The reaction RuCpEt(CO)2 → C9H9O2Ru* + H* (by C-H scission; RuCpEt(CO)2 = dicarbonyl(cyclopentadienyl)(ethyl)ruthenium) at a full inhibitor layer of (dimethylamino)trimethylsilane (bound by SiMe3(NMe2) → SiC5H14N* + ½ H2; 1.9 per nm²) on clean (0001) surface of ruthenium (surface cell area 1.57 nm²) was studied in r²SCAN+rVV10 (remark: an unconfirmed saddle; the inhibitors move aside, over an unknown barrier), where its atoms-in-molecules (AIM) charge of the reacting Ru atom at the transition state equals 0.07 e, its atoms-in-molecules (AIM) charge of the reacting C atom at the transition state equals -0.21 e and its atoms-in-molecules (AIM) charge of the reacting H atom at the transition state equals 0.01 e.